Simulation summary

[r2SCAN+rVV10, from the optical spectrum] Y3Sn5Bi2 [Cmmm, no. 65]: plasma energy of the free electrons = 4.30 eV
[r2SCAN, of the electrons alone, at long wavelengths] Li2BeF4 [I-42m, no. 121]: refractive index = 1.333, birefringence = 0.005; vs experiment: Li2BeF4 (rhombohedral, R-3): refractive index = 1.3, size of the birefringence = 0.006
[r2SCAN, of the electrons alone, at long wavelengths] LaSbSiO6 [P312]: refractive index = 1.893, birefringence = 0.042
[DFT (r2SCAN)] CsSb(PO4)2 [R-3, no. 148]: computed band gap = 4.11 eV
[DFT (r2SCAN)] Sc4Se4S [P-1, no. 2]: formation energy = -2.00 eV/atom
[r2SCAN+rVV10] Tl2PdSe2 [Pbam, no. 55]: width of the hyperbolic range of photon energy = 0.00 eV, chroma C* = 4, lightness L* = 71, redness a* = 3, yellowness b* = 2, share of sunlight that a flat surface absorbs = 54 %
[DFT-PBE] ZrNbBC [Cmcm, no. 63]: formation energy = -0.78 eV/atom
[DFT (r2SCAN)] CaAlTcO6 [F-43m]: net magnetic moment = 0.00 μB/atom
[DFT (r2SCAN)] SrPdH2 [P4/mbm, no. 127]: density = 5.85 g/cm³, cohesive energy = 3.23 eV/atom, states at Fermi level = 0.106 per eV per atom
[r2SCAN+rVV10] Hf2Se [P6_3/mmc, no. 194]: share of sunlight that a flat surface absorbs = 55 %, plasmonic quality −ε1/ε2 at 633 nm = 0.00, reflectance at 633 nm = 45 %, share of daylight that a film 10 nm thick passes = 24 %
[G0W0 with spin-orbit coupling] ScWO3F3 [R3, no. 146]: computed band gap = 6.48 eV
[phonons alone in r2SCAN, at 300 K] Sr4GaGe3 [Pmm2, no. 25]: mean free path of electrons at 300 K in r2SCAN = 10.7 nm